* Ce(C3H2O4)(OH)(H2O)4⁺ (aq), pentagonal bipyramidal, singlet, ligand bound by 2 carboxyl O; ligand, in any protonation state: malonate: B3LYP-D4/C-PCM with 12 explicit outer waters mean bond length from Ce to the ligand's carboxyl O 2.311 Å, mean bond length from Ce to hydroxide 2.064 Å, mean bond length from Ce to water 2.488 Å, number of hydrogen bonds donated to the outer waters 9, number of hydrogen bonds accepted from the outer waters 4